(101) surface of α-cristobalite SiO2 with 4.9 Q³ silanols/nm², band of the bend of OH bonded to Si (mixed with the motion of the slab's own bonds; the higher in wavenumber of 2 such; 2 modes per cell) at the reacting site before the step O-H* + SiMe3Cl → O-SiMe2Cl* + CH4, 1.6 nm² surface cell by r2SCAN+rVV10 → share of the named motion in the band 70 %
otherwise hydrogen-saturated 2×1 silicon (001) surface, band of the bend of SiH bonded to B and two Si (mixed with the rock of BH2 bonded to Ge and Si; one mode per cell) at the reacting site after the step BH3(g) → BH2* + H* (at the two atoms of one dimer (bare Si and bare Ge)), 2.4 nm² surface cell by r2SCAN+rVV10 (remark: the product may have lower forms) → share of the named motion in the band 68 %
hydroxylated α-Al2O3(0001), with 15.3 bridging OH per nm², band of the bend of OH bonded to two Al (mixed with the Mo-O stretch of O bonded to Al and Mo; the 2nd highest in wavenumber of 5 such; one mode per cell) at the reacting site after the step O-H* + MoCl5 → O-MoCl4* + HCl, 1.4 nm² cell by r2SCAN+rVV10 (remark: the product may have lower forms) → share of the named motion in the band 63 %
hydroxylated monoclinic HfO2(-111), with 2.3 terminal OH and 2.3 bridging OH per nm², band of the torsion of OH bonded to Hf (mixed with the bend of OH bonded to Hf; 2 modes per cell) at the reacting site after the step Mo(CO)6 → Mo(CO)5* + CO, 1.3 nm² cell by r2SCAN+rVV10 (remark: the product may have lower forms; less sure, as it couples to atoms that were held) → share of the named motion in the band 62 %
β-Si3N4(0001) surface terminated with 6.0 NH2 and 6.0 NH per nm², band of the skeletal bend at CH bonded to two C and Hf (the lower in wavenumber of 2 such; 2 modes per cell) at the reacting site after the step N-H* + HfCp(NMe2)3 → N-Hf(C5H5)(NMe2)2* + HNMe2, 1.5 nm² surface cell by r2SCAN+rVV10 (remark: the product may have lower forms) → share of the named motion in the band 77 %
pristine Ru(0001), band of the skeletal bend at B bonded to two F and Ru (the higher in wavenumber of 2 such; one mode per cell) at the reacting site before the step F* + BF2* → BF3 (earlier: BF3 dissociates at its bond to F), 1.0 nm² surface cell by r2SCAN+rVV10 → share of the named motion in the band 62 %
(2×1) reconstruction of clean Ge(001), band of the twist of SiH2 bonded to Ge and Si (mixed with the rock of SiH3 bonded to Si; wag of SiH2 bonded to Ge and Si; one mode per cell) at the reacting site after the step Si2H6(g) → Si2H5* + H* (at neighbouring atoms of two dimers in one row (bare Ge and bare Ge)), 2.6 nm² surface cell by r2SCAN+rVV10 (remark: the product may have lower forms) → share of the named motion in the band 45 %